Simulation summary

- amorphous InGaZnO4, O atom (bonded to 1 In and 2 Ga; to 1 In, 1 Ga and 1 Zn without the defect; 2.53 Å from the defect) at an O vacancy holding one H (charge -1; as H on metal; the missing O was bonded to 1 In, 2 Ga and 1 Zn; nearest metals Zn at 1.8 Å, Ga at 2.2 Å, Ga at 2.4 Å, In at 2.5 Å and Ga at 2.9 Å): HSE06 on r2SCAN geometries (remark: such values missed their lab check; a learned potential made the glass; it may ionize in a larger cell; metals trap two of the electrons, and in HSE06 such forms are almost never as stable as charge +1; includes a lasting rearrangement of the glass) ¹⁷O quadrupolar coupling constant C_Q 4.07 MHz
- H-terminated Si(100)-(2×1), one H per dimer atom, after substituting I for 6.8 H per nm², reaction H(surface) + 1/2 I2(g) → I(surface) + 1/2 H2(g), 1.18 nm^2 surface supercell: r2SCAN+rVV10 (remark: this method missed its lab check on metals) mean energy of reaction for building up this coverage from zero -0.85 eV
- InGaZnO4 (R3m) with Ti on 11.1% of the In sites (1.4×10²¹ cm⁻³), crystal with Ga and Zn in separate layers, periodic array of neutral dopants, at the undoped r2SCAN lattice, no spin-orbit coupling: HSE06 on r2SCAN geometries (remark: not checked against measurements) total spin moment per impurity 1 μB, magnetic moment of the titanium atom 0.88 μB, magnetic moment on the neighbours of Ti -0.03 μB
- cleavage of H from the cyclic adsorbate cyclo[C(C(CH)(CH3))CHCHC(CH3)CHCH]*, leaving cyclo[C(C(CH)(CH3))CHCHC(CH2)CHCH]* and H*, on Ru(10-11): optB88-vdW//rev-vdW-DF2 (remark: not checked against measurements) reaction energy E_rxn, non-interacting separate adsorbates -0.38 eV
- bare, unpassivated (110) NiAl, C atom (bonded to 2 H, O and C; one of 4 alike) of intact adsorbed Si(OEt)4, surface coverage 1.08 nm⁻²: r2SCAN on r2SCAN+rVV10 geometries (remark: partly dissociated, with a bond stretched by over 18%) ground-state QTAIM charge of C 0.48 e, spread of the C 1s initial-state shifts across like atoms (highest minus lowest) 0.35 eV
- Al(111)/wz-Al0.67Sc0.33N(0001)/Al(111) heterostructure under short-circuit conditions, 8 cation planes thick, ordered alloy with zigzag chains of the rarer cation, fcc Al strained to fit the film, abrupt single-domain model, with 1/3 N added for each outermost cation at its top interface, polarized toward the top interface, planes counted from the interface that the polarization points away from: r2SCAN+rVV10 (remark: not checked against measurements; an electrode reconstructed) mean QTAIM charge of the cations in cation plane 1 2.22 e, mean QTAIM charge of the cations in cation plane 2 2.23 e, mean QTAIM charge of the cations in cation plane 3 2.22 e, mean QTAIM charge of the cations in cation plane 4 2.23 e, mean QTAIM charge of the cations in cation plane 5 2.23 e, mean QTAIM charge of the cations in cation plane 6 2.23 e
- the gas-phase dissociative ionization e⁻ + BeF2 → BeF + F⁺ + 2 e⁻: ωB97M-V//ωB97X-D3(BJ) (remark: not checked against measurements) reaction threshold energy from thermochemistry at 0 K 24.63 eV
- model of the native oxide film on cobalt, wurtzite CoO(0001) with bridging OH at a surface density of 5.7 nm⁻², reaction [C2H3O2]* + MoO2Cl2 → Cl* + [C2H3O2]MoO2Cl* at a full inhibitor layer of acetic acid (bound by AcOH + OH* → C2H3O2* + H2O; 5.7 per nm²), less one molecule per cell,, simulation cell cross-section 1.40 nm²: r2SCAN+rVV10 (remark: not checked against measurements) adsorbed-product state energy with respect to the isolated reactants -0.95 eV